First-principles data

Compound  Space group  System  Functional  Remark  Vacancy–solute binding energy, positive for attraction [eV]
TaN  P-62m  Ag migration by the vacancy mechanism, on Ta's site, paired with a vacancy of Ta  RPBE on r²SCAN geometries  not checked against measurements; may not be converged with the cell's size  0.07